DFT results

According to HISS + one-dimensional multiphonon theory with HSE06 coupling, As on B's site in cubic BAs (F-43m) (net spin 1 μB at charge +1 and 0 μB at charge 0) (remark: from an extrapolated curve; other routes probably dominate; such values missed their lab check badly, and real capture can be far faster) has a direct MPE electron capture cross section at 300 K (initial charge +1) of 5.2e-22 cm².